{"formula": "hexagonal BN", "sg": "P-6m2", "case": "+1% biaxial strain parallel to (0001)", "xc": "GFN1-xTB (tight binding)", "energy relative to the unstrained structure [meV atom⁻¹]": 6.031, "average in-plane stress (tensile positive) [GPa]": 10.21}
{"formula": "monoclinic Sc3In2AlN6", "sg": "C2/m", "case": "(001) biaxial strain, ε∥ = -2.4%, ε⊥ = 0", "xc": "GGA-PBEsol", "remark": "doubtful", "energy relative to the unstrained structure [meV atom⁻¹]": 21.48}
{"formula": "tetragonal RbMg2AsSe", "sg": "I-4m2", "case": "(001) biaxial strain, ε∥ = -1.5%, ε⊥ = 0", "xc": "PBEsol+D3", "energy relative to the unstrained structure [meV atom⁻¹]": 3.670, "average in-plane stress (tensile positive) [GPa]": -1.317}
{"formula": "FeOCl-type TiNBr", "case": "+1.5% biaxial strain parallel to (001)", "xc": "PET-OMAD-S+D3(BJ) (machine-learned potential)", "energy relative to the unstrained structure [meV atom⁻¹]": 5.394, "average in-plane stress (tensile positive) [GPa]": 3.369}
{"formula": "tetragonal ordered CdS0.5Se0.5", "sg": "P-4m2", "case": "-1.5% biaxial strain parallel to (001)", "xc": "GGA-PBEsol", "energy relative to the unstrained structure [meV atom⁻¹]": 1.976, "average in-plane stress (tensile positive) [GPa]": -0.724}
{"formula": "tetragonal Fe13Co3", "sg": "P4/mmm", "case": "+1.5% biaxial strain parallel to (001)", "xc": "SevenNet-0 (machine-learned potential)", "energy relative to the unstrained structure [meV atom⁻¹]": 1.907, "average in-plane stress (tensile positive) [GPa]": 1.954}
{"formula": "monoclinic GeSi2", "sg": "Cm", "case": "uniaxially strained by +2% along [010]", "xc": "GGA-PBEsol", "energy relative to the unstrained structure [meV atom⁻¹]": 3.768, "longitudinal stress in uniaxial tension (+) or compression (−) [GPa]": 2.858}
{"formula": "cubic diamond (C)", "case": "uniaxially strained by +1.5% along [001]", "xc": "PET-MAD-S 1.6 (machine-learned potential)", "energy relative to the unstrained structure [meV atom⁻¹]": 3.890, "longitudinal stress in uniaxial tension (+) or compression (−) [GPa]": 14.67}
{"formula": "tetragonal Ba2SrPbHf4O12", "sg": "I4/mmm", "case": "uniaxially strained by -2.4% along [100]", "xc": "GGA-PBE", "energy relative to the unstrained structure [meV atom⁻¹]": 6.295, "longitudinal stress in uniaxial tension (+) or compression (−) [GPa]": -5.695}
{"formula": "MgCdZn3O5", "sg": "R3m", "case": "-3% biaxial strain in the (10-10) plane", "xc": "SevenNet-l3i5+D3(BJ) (machine-learned potential)", "energy relative to the unstrained structure [meV atom⁻¹]": 12.26, "average in-plane stress (tensile positive) [GPa]": -5.008}
{"formula": "rhombohedral LuYAl2O6", "sg": "R32", "case": "+1% biaxial strain parallel to (10-10)", "xc": "GGA-PBEsol", "remark": "doubtful: the cells may differ in a second way, such as a distortion that only some of them made, so their differences needn't come from the stated change", "energy relative to the unstrained structure [meV atom⁻¹]": 1.203, "average in-plane stress (tensile positive) [GPa]": 2.802}
{"formula": "tetragonal ordered Sr0.5Ca0.5RuO3", "sg": "I-42m", "case": "(100) biaxial strain, ε∥ = +3%, ε⊥ = 0", "xc": "MACE-MPA-0 (machine-learned potential)", "energy relative to the unstrained structure [meV atom⁻¹]": 24.14, "average in-plane stress (tensile positive) [GPa]": 9.868}